DFT results

[r2SCAN] cubic HfNiAgAl [F-43m]: density = 9.928 g/cm³, mean distance to the nearest neighbour = 2.724 Å, lattice constant a = 6.290 Å, mean distance from the Hf site to its 8 nearest neighbours = 2.724 Å
[PBEsol] tetragonal Ti3NbCu2 [P4/mmm]: density = 6.744 g/cm³, mean distance to the nearest neighbour = 2.673 Å, lattice constant a = 3.153 Å, lattice constant c = 9.008 Å, mean distance from the Cu site to its 13 nearest neighbours = 2.824 Å
[r2SCAN] orthorhombic Cu2HgSnS4 [Aem2]: density = 5.532 g/cm³, mean distance to the nearest neighbour = 2.324 Å, lattice constant a = 7.901 Å, lattice constant b = 7.903 Å, lattice constant c = 11.05 Å [experiment: Cu2HgSnS4 (tetragonal, I-42m): density = 5.66 g/cm³ (from X-ray cell)]
[r2SCAN] Mn3Fe3PtCo [P4mm]: density = 9.056 g/cm³, mean distance to the nearest neighbour = 2.621 Å, lattice constant a = 3.707 Å, lattice constant c = 7.825 Å, mean distance from the Co site to its 12 nearest neighbours = 2.661 Å
[r2SCAN] LaZnGa [C2/m]: density = 6.734 g/cm³, mean distance to the nearest neighbour = 2.780 Å, lattice constant a = 10.72 Å, lattice constant b = 4.630 Å, lattice constant c = 7.604 Å, β of the conventional cell = 134.3 °
[r2SCAN] YS [F-43m]: density = 3.521 g/cm³, mean distance to the nearest neighbour = 2.646 Å, lattice constant a = 6.111 Å, shortest distance from Y to another atom = 2.646 Å [experiment: YS (cubic, Fm-3m): density = 4.92 g/cm³]
[r2SCAN] InB6N4Sb3 [Imm2]: density = 5.943 g/cm³, mean distance to the nearest neighbour = 1.909 Å, lattice constant a = 3.197 Å, lattice constant b = 3.201 Å, lattice constant c = 32.82 Å, mean distance from the Sb site to its 4 nearest neighbours = 2.174 Å
[PBEsol] tetragonal SrCu2GeSe4 [I-42m]: density = 5.467 g/cm³, mean distance to the nearest neighbour = 2.484 Å, lattice constant a = 6.574 Å, lattice constant c = 8.477 Å, mean distance from the Se site to its 3 nearest neighbours = 2.434 Å [experiment: SrCu2GeSe4 (orthorhombic, Ama2): density = 5.279 g/cm³ (single crystal, from X-ray cell)]
[PBEsol] trigonal Co6PtGe4 [P3m1]: density = 9.928 g/cm³, mean distance to the nearest neighbour = 2.340 Å, lattice constant a = 3.949 Å, lattice constant c = 10.39 Å, mean distance from the Co site to its first shell of neighbours = 2.563 Å
[HSE06+D3] trigonal Ga2TeS [P3m1], P3m1 order with 17% unlike pairs: density = 4.718 g/cm³, mean distance to the nearest neighbour = 2.465 Å, lattice constant a = 3.839 Å, lattice constant c = 33.00 Å
[r2SCAN+rVV10] orthorhombic Cu2SnC2 [Imm2]: density = 6.309 g/cm³, mean distance to the nearest neighbour = 1.948 Å, lattice constant a = 2.675 Å, lattice constant b = 3.382 Å, lattice constant c = 31.40 Å, mean distance from the Cu site to its first shell of neighbours = 2.124 Å
[r2SCAN] hexagonal Zr3PtPdNiSi3 [P-62m]: density = 8.133 g/cm³, mean distance to the nearest neighbour = 2.550 Å, lattice constant a = 6.639 Å, lattice constant c = 7.682 Å, mean distance from the Si site to its 12 nearest neighbours = 2.825 Å
[HSE06] Zn2HgSe2Te [Cm]: density = 6.338 g/cm³, mean distance to the nearest neighbour = 2.532 Å, lattice constant a = 13.99 Å, lattice constant b = 4.238 Å, lattice constant c = 6.018 Å, β of the conventional cell = 115.1 °
[r2SCAN] rhombohedral Be2Hg3Se2Te3 [R3m]: density = 6.905 g/cm³, mean distance to the nearest neighbour = 2.536 Å, lattice constant a = 4.255 Å, lattice constant c = 53.39 Å, mean distance from the Hg site to its 4 nearest neighbours = 2.727 Å
[r2SCAN] orthorhombic Lu3CP [Cmcm]: density = 9.921 g/cm³, mean distance to the nearest neighbour = 2.474 Å, lattice constant a = 3.668 Å, lattice constant b = 11.55 Å, lattice constant c = 8.973 Å, mean distance from the Lu site to its 2 nearest neighbours = 2.408 Å
[HSE06] Rb3TaSeTe3 [Cm], Cm order with 53% unlike pairs: density = 4.347 g/cm³, mean distance to the nearest neighbour = 2.867 Å
[r2SCAN] triclinic PtMoO4 [P-1]: density = 8.990 g/cm³, mean distance to the nearest neighbour = 1.972 Å, lattice constant a = 6.790 Å, lattice constant b = 6.849 Å, lattice constant c = 7.269 Å
[r2SCAN] monoclinic TaHf5O12 [C2/m]: density = 9.479 g/cm³, mean distance to the nearest neighbour = 2.058 Å, lattice constant a = 9.313 Å, lattice constant b = 6.833 Å, lattice constant c = 7.498 Å, β of the conventional cell = 111.7 °
[PBEsol] FeS [P-6m2] (remark: not the ground state): density = 5.739 g/cm³, mean distance to the nearest neighbour = 2.344 Å, lattice constant a = 3.153 Å, lattice constant c = 2.953 Å, mean distance from the Fe site to its 6 nearest neighbours = 2.344 Å [experiment: FeS (phase not stated): density = 4.7 g/cm³ (298 K)]
[r2SCAN] cubic Ir7Ga [Fm-3m]: density = 20.61 g/cm³, mean distance to the nearest neighbour = 2.722 Å, lattice constant a = 7.698 Å, mean distance from the Ga site to its 12 nearest neighbours = 2.722 Å
[HSE06] HgZnSe2 [P-4m2], Pm order with 67% unlike pairs: density = 6.725 g/cm³, mean distance to the nearest neighbour = 2.531 Å
[PBEsol] monoclinic Sn2Pb2HgTe5 [Cm]: density = 7.942 g/cm³, mean distance to the nearest neighbour = 3.095 Å, lattice constant a = 14.73 Å, lattice constant b = 4.448 Å, lattice constant c = 10.82 Å, β of the conventional cell = 118.5 °
[r2SCAN] tetragonal AgAu2PSe4 [I-42m]: density = 7.137 g/cm³, mean distance to the nearest neighbour = 2.398 Å, lattice constant a = 5.964 Å, lattice constant c = 11.10 Å, mean distance from the Au site to its 4 nearest neighbours = 2.589 Å
[r2SCAN] Au2Al2SeTe3 [C2]: density = 6.608 g/cm³, mean distance to the nearest neighbour = 2.564 Å, lattice constant a = 13.40 Å, lattice constant b = 6.206 Å, lattice constant c = 6.172 Å, β of the conventional cell = 117.0 °
[r2SCAN] trigonal TiRuCo2Si5 [P3m1]: density = 5.434 g/cm³, mean distance to the nearest neighbour = 2.310 Å, lattice constant a = 3.901 Å, lattice constant c = 9.442 Å, mean distance from the Co site to its 8 nearest neighbours = 2.353 Å
[PBEsol] tetragonal Cs2CrClBr5 [I4mm], spins alternating (101) planes: density = 4.395 g/cm³, mean distance to the nearest neighbour = 2.680 Å
[r2SCAN] orthorhombic La4PtSeS2 [Imma], Imma order with 46% unlike pairs: density = 6.849 g/cm³, mean distance to the nearest neighbour = 2.954 Å, lattice constant a = 8.363 Å, lattice constant b = 8.517 Å, lattice constant c = 12.17 Å
[r2SCAN] CuW3 [Immm]: density = 16.90 g/cm³, mean distance to the nearest neighbour = 2.662 Å, lattice constant a = 3.257 Å, lattice constant b = 4.347 Å, lattice constant c = 8.535 Å, mean distance from the Cu site to its 14 nearest neighbours = 2.880 Å
[r2SCAN] monoclinic YInAl2N4 [C2/m]: density = 5.969 g/cm³, mean distance to the nearest neighbour = 2.122 Å, lattice constant a = 10.49 Å, lattice constant b = 3.141 Å, lattice constant c = 5.380 Å, β of the conventional cell = 99.99 °
[rev-vdW-DF2] NbSn2S5Se [P3m1]: density = 4.762 g/cm³, mean distance to the nearest neighbour = 2.567 Å, lattice constant a = 3.600 Å, lattice constant c = 17.70 Å, mean distance from the Nb site to its 6 nearest neighbours = 2.580 Å
[r2SCAN] MgZrRhIn [F-43m]: density = 7.702 g/cm³, mean distance to the nearest neighbour = 2.858 Å, lattice constant a = 6.599 Å, mean distance from the Rh site to its 8 nearest neighbours = 2.858 Å
[r2SCAN] rhombohedral Cu3AgAl3 [R3]: density = 6.559 g/cm³, mean distance to the nearest neighbour = 2.577 Å